Computed values

At the rev-vdW-DF2 level, the band of the Si-H stretch of SiH bonded to three Si (one mode per cell) at the reacting site after the step SiH4(g) → SiH3* + H* (at two bonded surface atoms (bare Si and bare Si)) on otherwise H-saturated Si(110) surface (cell covering 1.3 square nanometres) (remark: the product may have lower forms) shows a mean internuclear distance r of the bonds taking part in the stretch of 1.509 Å.
According to rev-vdW-DF2, the band of the Si-O stretch of O bonded to Hf and Si (mixed with the symmetric Hf-O stretch of O bonded to Hf and Si; motion of the slab's own bonds; the highest in wavenumber of 3 such; one mode per cell) at the reacting site after the step O-H* + (O)2HfCl2* → (O)3HfCl* + HCl (earlier: HfCl4 binds at O-H and loses Cl as HCl, then the grafted group loses Cl as HCl to another O-H) on amorphous SiO2 with 4.1 OH per nm² (1.5 nm² cell) (remark: one small patch, and a learned potential made the glass; the product may have lower forms) has a mean internuclear distance r of the bonds taking part in the stretch of 1.621 Å.